compound; system; functional; remark; core-level N 1s binding-energy shift (relative to N bonded to 2 C and Si in gaseous SiH3(NMe2)) [eV]
amorphous HfO2 with 6.7 OH groups/nm²; N atom (bonded to 2 C and Si, and to Hf of the surface) of intact adsorbed SiH3(NMe2), coverage 0.84 per nm²; PBEsol ΔSCF on r2SCAN+rVV10 geometries; "not checked against measurements; one small patch, and a learned potential made the glass"; -0.55